Calculated properties

loss of one H from SiHOC(CH3)(CHC(CH3)(O))* to form SiOC(CH3)(CHC(CH3)(O))* and H* on ruthenium (10-15) was studied in RPBE//rev-vdW-DF2 (remark: a bond is so stretched that an adsorbate may be little more than its pieces), where its barrier height from the adsorbed reactant to the transition state equals 0.26 eV. the reaction Al(CH3)Cl* → AlCl* + CH3* on Mo(111) was studied in optB88-vdW//rev-vdW-DF2 (remark: the same calculation in rev-vdW-DF2 missed its lab check), where its barrier height from the adsorbed reactant to the transition state equals 0.40 eV. breakdown of CH3C(O)2CHC(CH3)O already adsorbed on iridium (111) into CH3C(CH)O* and CH3C(O)O* was studied in r2SCAN+rVV10//rev-vdW-DF2 (remark: the same calculation in rev-vdW-DF2 missed its lab check), where its barrier height from the adsorbed reactant to the transition state equals 0.17 eV. Within RPBE//rev-vdW-DF2, the reaction O2* → 2 O* on Rh(111) precovered with 1.9 acac per nm² (1.57 nm² cell, acac: acetylacetonate) is found to have a barrier height from the adsorbed reactant to the transition state of 0.11 eV and a reverse Ea relative to isolated adsorbed products of 2.44 eV. Within rev-vdW-DF2, the reaction Mo(NH3)Cl3* → MoCl3* + NH3* on Mo/N-terminated β-Mo2N(001) (remark: this method missed its lab check; the barrier may be far too high, as the path may not begin at the reactant's lowest pose) is found to have a barrier height from the adsorbed reactant to the transition state of 0.78 eV. the reaction AlH3(N(CH3)3)* → AlH2(N(CH3)3)* + H* on Al-terminated RuAl(100) precovered with 22.3 Ru per nm² (1.07 nm² cell) was studied in optB88-vdW//rev-vdW-DF2 (remark: the same calculation in rev-vdW-DF2 missed its lab check on clean surfaces' barriers; a bond is so stretched that an adsorbate may be little more than its pieces; the program warned about an electronic state; a pose with a barely broken bond is lower; an adsorbed state may be short-lived; it may split as it lands; the layer is metastable), where its barrier height from the adsorbed reactant to the transition state equals 0.11 eV. Within optB88-vdW//rev-vdW-DF2, bond cleavage in adsorbed Mo(OH) yielding MoO* + H* on the Mo/Si termination of tetragonal MoSi2(110) (remark: the same calculation in rev-vdW-DF2 missed its lab check) is found to have a barrier height from the adsorbed reactant to the transition state of 1.24 eV.